With phonons at Γ and the response to a field (r²SCAN), we obtain for HgZnTe2 in I-42d (temperature: 900, bands: hse06, carriers: holes, doping: 19) an AMSET input static dielectric constant ε_0 of 16.4 and a ħω_po of 13 meV.
Calculations on LiMoO2 in P-1 with phonons at Γ and the response to a field (r²SCAN) yield an AMSET input static dielectric constant ε_0 of 19.4 and a ħω_po of 66 meV.
With phonons at Γ and the response to a field (r²SCAN+rVV10), we obtain for LiAlGe6 in P-1 (temperature: 900, bands: hse06, carriers: holes, doping: 19) an AMSET input static dielectric constant ε_0 of 18.8 and a ħω_po of 37 meV.
With phonons at Γ and the response to a field (r²SCAN), we obtain for sulvanite-type copper tantalum telluride (temperature: 900, bands: hse06, carriers: electrons, doping: 19) an AMSET input static dielectric constant ε_0 of 8.8 and a ħω_po of 17 meV.
Calculations on HgTe6 in C2 with phonons at Γ and the response to a field (r²SCAN+rVV10) yield an AMSET input static dielectric constant ε_0 of 38.6 and a ħω_po of 11 meV.
Calculations on In7GaP8 in F-43m with phonons at Γ and the response to a field (r²SCAN+rVV10) yield an AMSET input static dielectric constant ε_0 of 12.5 and a ħω_po of 43 meV.
Calculations on Rb2InAlSn4 in P2_1 (temperature: 900, bands: hse06, carriers: electrons, doping: 19) with phonons at Γ and the response to a field (r²SCAN) yield an AMSET input static dielectric constant ε_0 of 21.1 and a ħω_po of 7 meV.
Calculations on NaAlSb4 in Pnma (temperature: 600, bands: hse06, carriers: electrons, doping: 19) with phonons at Γ and the response to a field (r²SCAN+rVV10) yield an AMSET input static dielectric constant ε_0 of 17.7 and a ħω_po of 14 meV.